Simulation summary

[optB86b-vdW] MgAg2TiSe4 (I-4), (100) surface, 14.8 Å film: calculated smallest direct gap = 0.818 eV
[DFT (r2SCAN)] lithium barium phosphide (LiBaP) (P-6m2, no. 187), (11-20) slab, t_film = 13.1 Å: calculated smallest direct gap = 0.938 eV
[hybrid DFT (HSE06)] ordered Sn0.5Ge0.5Te (Pmc21, no. 26), nanosheet, 1 layer thick: calculated smallest direct gap = 1.245 eV
[hybrid DFT (HSE06)] SrSiAs2 (110) (I-42d, no. 122), t_film = 10.1 Å: calculated smallest direct gap = 2.087 eV
[hybrid DFT (HSE06)] barium magnesium fluoride (Ba2MgF6) (P-3m1, no. 164), (10-10) slab, t_film = 14.9 Å: calculated smallest direct gap = 6.790 eV
[DFT-PBEsol] strontium indium tin oxide (SrIn2SnO6), thin (11-20)-oriented layer, thickness: approx. 11 Å, indexing: ordered cell, substitution: Se for outermost O: calculated smallest direct gap = 1.576 eV
[hybrid DFT (HSE06)] CdCN2 (cadmium cyanamide) (R-3m, no. 166), (10-10) slab, t_film = 6.1 Å: calculated smallest direct gap = 1.606 eV
[HSE12s] W2MoS4Te2 (Cm, no. 8), nanosheet, 1 layer thick: calculated smallest direct gap = 1.970 eV
[hybrid DFT (HSE06)] Ti2Pd2GaBi (I-42d), (110) surface, 4.3 Å film: calculated smallest direct gap = 0.322 eV
[HISS] ordered Mg0.2Cd0.8S0.6Se0.4 (11-20) (R3m, no. 160), t_film = 4.2 Å: calculated smallest direct gap = 3.515 eV
[N12-SX] ScTlGeCl6, thin (11-20)-oriented layer, thickness: approx. 10 Å, indexing: ordered cell, substitution: Br for outermost Cl: calculated smallest direct gap = 4.163 eV
[HSE06+D3(BJ)] SbAt3 (R-3, no. 148), nanosheet, 2 ML: calculated smallest direct gap = 2.103 eV, hole mass (harmonic mean over directions) = 1.360 m_e